| formula | space group | method | remark | net magnetic moment [μB/atom] |
|---|---|---|---|---|
| W2Ga5 | P4/mbm | r2SCAN+rVV10 | - | 0.00 |
| Zn2SnGeN4 | I-42m | r2SCAN+rVV10 | - | 0.00 |
| molybdenum trioxide-II | P21/m | rev-vdW-DF2 | - | 0.00 |
| Fe2CoNi | P4/mmm | r2SCAN meta-GGA | - | 2.17 |
| Sc2SeS2 | Immm | r2SCAN meta-GGA | - | 0.00 |
| TlSrSn2O6 | Fm-3m | r2SCAN+rVV10 | - | 0.00 |
| PdPtBe4 | F-43m | r2SCAN meta-GGA | - | 0.00 |
| NH4In8(PH4)I10 | P1 | r2SCAN+rVV10 | - | 0.00 |
| MgBe2S3 | R3m | r2SCAN+rVV10 | - | 0.00 |
| Ag3CuI4 | P-43m | r2SCAN+rVV10 | - | 0.00 |
| Sr3MgIrO6 | R-3c | r2SCAN meta-GGA | the magnetic order is undecided | 0.09 |
| ilmenite-type zinc metagermanate | - | HSE06 hybrid DFT | - | 0.00 |